DFT results

Calculations on an O atom (in C4H8O; bonded to C, and to Si of the surface) of reacted butanal (inserted into a surface Si-O bond) on amorphous SiO2 with 4.1 F per nm² (coverage 0.69 per nm²) with r²SCAN ΔSCF on r²SCAN+rVV10 geometries (remark: its lab check passed, but had no case like this; one small patch, and a learned potential made the glass; the surface is metastable, as it has a lower form; other products may be lower) yield a core-level O 1s binding energy (from the vacuum level of the adsorbate-free surface, calibrated to one measured line) of 538.42 eV, a core-level O 1s binding-energy shift (relative to the substrate's own line) of -0.38 eV, an initial-state part of the O 1s shift (relative to the substrate's own line) of -0.31 eV and a final-state (screening) part of the O 1s shift (relative to the substrate's own line) of -0.07 eV.

With HSE06 ΔSCF on r²SCAN+rVV10 geometries, we obtain for a surface O atom (bonded to H and 2 Al, and to Hf of the adsorbate; donating 2 H bonds to O; level with the adsorbate-free surface's top heavy atom; one of 3 alike) beside intact adsorbed HfF4 on hydroxylated α-Al2O3(0001) surface with 15.3 bridging OH groups per nm² (coverage = 0.73/nm2) (remark: its lab check passed, but had no case like this) a core-level O 1s binding energy (from the vacuum level of the adsorbate-free surface, calibrated to one measured line) of 535.89 eV and a core-level O 1s binding-energy shift (relative to the substrate's own line) of 1.74 eV.

With PBEsol ΔSCF on r²SCAN+rVV10 geometries, we obtain for an O atom (in OH; bonded to H, and to 2 Hf of the surface) of reacted H2O (split into OH (on Hf) and H (on O)) on HfO2(001) (monoclinic, clean surface) (coverage = 0.95/nm2) (remark: its lab check passed, but had no case like this; the surface is metastable, as it has a lower form; other products may be lower) a core-level O 1s binding energy (from the vacuum level of the adsorbate-free surface, calibrated to one measured line) of 537.36 eV and a core-level O 1s binding-energy shift (relative to the substrate's own line) of 1.18 eV.